Simulation summary

crystal  symmetry  system  method  remark  result
CuAu-ordered GaAlN2  P-4m2, No. 115  at p = 6 GPa  WC  -  volume 10.7 A^3/atom
LiAgGa2Te4  I-4, No. 82  -  r²SCAN+D4  -  volume 29.8 A^3/atom
K2LuTlI6  R3  -  PET-OMAD-S (machine-learned potential)  -  bulk modulus 13 GPa
Sc3CoAl4  Im-3m, No. 229  -  DFT-PBEsol  -  magnetic moment 0.17 μB per atom
CsSbCl6  R-3  -  DFT-PBEsol  -  computed bandgap 1.96 eV
majindeite (Mg2Mo3O8)  -  -  DFT-r2SCAN  doubtful: the cells may differ in a second way, such as a distortion that only some of them made, so their differences needn't come from the stated change  lowest optical phonon frequency at Γ (imaginary shown as negative) 64.45 cm-1
NaLiZrSe3  C2/m, No. 12  (001) in-plane biaxial strain of +0.8%  DFT-HSE06  -  lowest optical phonon frequency at Γ (imaginary shown as negative) 55.21 cm-1
Sr4TeSI2  P2/m, No. 10  -  r²SCAN+SOC  -  heat of formation -1.81 eV/atom
NaSr2AcTe2Se2  P2/m, No. 10  -  DFT (LDA)  -  heat of formation -1.71 eV/atom
LiCuS  P-6m2, No. 187  -  SG4  -  heat of formation -0.63 eV/atom
Ta2W4Mo  R-3m, No. 166  -  SOGGA  -  volume 16.0 A^3/atom
Ga5As4Sb  R3m  -  DFT-PBEsol  -  heat of formation -0.25 eV/atom
Pb5SnS2Te4  Pm, No. 6  -3.6% biaxial strain parallel to (100), zero out-of-plane strain  PET-OMAD-S (machine-learned potential)  -  lowest optical phonon frequency at Γ (imaginary shown as negative) 28.53 cm-1
Ti6GaSi  P-6m2, No. 187  -  DFT-HSE06  -  computed bandgap 0.00 eV
ZrNbSb  I4/mmm  +2% biaxial strain in the (100) plane, other dimensions held  DFT-r2SCAN  -  computed bandgap 0.00 eV
dihafnium sulfide  P63/mmc, No. 194  -  LAK  doubtful  DOS near E_F (about ±0.2 eV) 0.428 states/eV per atom